Calculated properties

Q: What does r²SCAN give for GeSi2 [I41/amd, No. 141]?
A: The theoretical lowest direct band-gap energy E_dir is 0.660 eV.

Task: estimate the LDA result for cadmium hafnate [R3c, No. 161].
Answer: formation enthalpy -3.01 eV/atom

Task: estimate the r²SCAN result for bromellite (beryllium oxide) (uniaxially strained by -1% along [1-100]).
Answer: ΔE vs. the undeformed cell 0.906 meV/atom and longitudinal stress in uniaxial tension (+) or compression (−) -4.245 GPa

Task: estimate the r²SCAN result for Fe2P-type dinickel phosphide.
Answer: phonon-limited in-plane resistivity ρ_ab at 300 K 40.88 μΩ-cm, phonon contribution to the c-axis resistivity at 300 K 43.72 μΩ-cm, electron-phonon mass enhancement parameter λ 0.510 and 300 K electron mean free path 3.676 nm
As measured, Ni2P (P-62m) has a resistivity of 32 μΩ cm (293 K).

Task: estimate the PBEsol+DMFT result for Ni2GeO6 [C2/m, No. 12].
Answer: theoretical electronic band gap 1.35 eV

Q: What does LDA give for SrPb4Se5 (strontium lead selenide) [Immm, No. 71]?
A: The formation enthalpy is -0.86 eV/atom.

Task: estimate the PBEsol+SOC result for PtNO2F6 [Cmmm, No. 65].
Answer: net magnetization 0.05 μ_B/atom

Q: What does GAM give for Hg4Zn3Se2Te5 [R3m, No. 160] (ε_biax = +2.4% in the (11-20) plane)?
A: The V/N is 35.1 Å³ per atom.